Calculated properties

formula, theory, remark, result
CHCHCC* → C2H2* + C2* on Mo(110), r2SCAN+rVV10//rev-vdW-DF2, the same calculation in rev-vdW-DF2 missed its lab check, activation barrier from the adsorbed reactant 0.23 eV
reaction Ru(EtCp)2* → Ru(cyclo[C(CH2CH3)CCHCHCH])(EtCp)* + H* on Ru(10-15), optB88-vdW//rev-vdW-DF2, "the same calculation in rev-vdW-DF2 missed its lab check; the barrier may be too low, as DFT didn't follow the whole path", activation barrier from the adsorbed reactant 0.45 eV; energy of the transition state relative to the gas-phase reactant -2.41 eV